DFT results

the gas-phase addition MoOF4 + HI → Mo(OH)F4I by ωB97X-D3(BJ) → activation entropy ΔS‡ at 298 K and 1 bar for the singlet pathway from isolated reactants -138.5 J/(mol K), ZPE contribution to ΔH‡ relative to the separated reactants on the singlet surface -1.2 kJ mol⁻¹
O-vacancy defect near the interface of an amorphous Al2O3 film on amorphous SiO2, 1.7 Å from interface 1 in a-SiO2, coordinated by 2 Si by HSE06 (remark: one site in one model; this method missed its lab check) → a_iso (29Si, atom with the most spin, q = +1) -1352.4 MHz
bare Ru(0001), reaction [C3H8N]* + Hf(NMe2)4 → NMe2* + [C3H8N]Hf(NMe2)3* (Hf(NMe2)4 = tetrakis(dimethylamido)hafnium) at a full inhibitor layer of trimethylamine (bound by NMe3 → C3H8N* + ½ H2; 3.2 per nm²), 1.57 nm² cell, gas at 10 Pa by transition-state theory on r2SCAN+rVV10 (remark: not checked against measurements; from a constrained structure, not a true saddle; the true top may be higher; with estimated vibrations) → base-10 logarithm of the Arrhenius A factor for reaction from the adsorbed precursor state in s⁻¹ at 250 °C 8.6, lg(k/s⁻¹) for the reaction starting from the adsorbed state, 250 °C -3.8
amorphous SiO2 bearing 4.1 OH groups per square nanometer, C atom (in C4H10AlO; bonded to 3 H and Al) of reacted AlMe2(OiPr) (split into C4H10AlO (on O) and CH3 (on Si)), surface coverage 0.69 nm⁻² by r2SCAN+rVV10 (remark: one small patch, and a learned potential made the glass; the surface is metastable, as it has a lower form; other products may be lower) → C–H bond length 1.09 Å, C–Al bond length 1.93 Å, height along the surface normal, measured from the adsorbate-free slab's topmost heavy atom 1.4 Å
extra rhodium atom in fluorosilicate glass (SiOF) with F content of 7%, mean of per-cell minimum-energy sites by r2SCAN+rVV10 on r2SCAN geometries (remark: not checked against measurements; the glass is a bond-switching model) → (2+/+) level relative to the valence band maximum 0.63 eV, (+/0) level relative to the valence band maximum 3.75 eV, (0/-) level relative to the valence band maximum 4.69 eV
reaction Ni(CH3CH(CH2)NCHCHNCH(CH3)CH3)* → Ni* + CH3CH(CH2)NCHCHNCH(CH3)CH3* on Ni-terminated δ-Ni2Si(100) (axes b < a < c) by RPBE//rev-vdW-DF2 (remark: this method puts whole depositions too far uphill) → surface reaction energy ΔE, each adsorbate in its own cell -0.12 eV
CH2C(N)CHO + O → CH2C(N)CO + OH reaction with all species adsorbed on Cu(111) by RPBE//rev-vdW-DF2 → ETS − EIS, with the reactants adsorbed separately as the initial state 1.41 eV
InAs (F-43m) with Si on 6.25% of the As sites (1.1×10²¹ cm⁻³), periodic array of neutral dopants, at the undoped r2SCAN+rVV10 lattice, no spin-orbit coupling by HSE06 on r2SCAN geometries (remark: not checked against measurements) → number of delocalised holes introduced per dopant 1, theoretical host Eg without dopants 0.377 eV